[r2SCAN's bands fitted to HSE06's (with spin-orbit coupling)] BaLaThCu3Bi4 (space group Cc), temperature: 300, bands: hse06, carriers: holes, doping: 19: HSE06+SOC band gap of the bands used = 0.34 eV
[DFT-r2SCAN] hexagonal Hf1 Sc1 Ti1 (space group P-6m2): ΔHf = 0.10 eV per atom
[r2SCAN+rVV10 with independent particles and HSE06's gap] SrTb2S4 (space group Pnma): variation of the optical absorption onset with polarisation = 0.33 eV, high-frequency dielectric constant ε∞ in the independent-particle approximation = 5.58, maximum theoretical power conversion efficiency (PCE) of a solar absorber layer 500 nm thick = 2.5 %, optical absorption coefficient α at 589 nm = 0.00 per μm
[DFT-r2SCAN] Cu3Au-type Mn3Sb: net magnetization = 0.79 μ_B/atom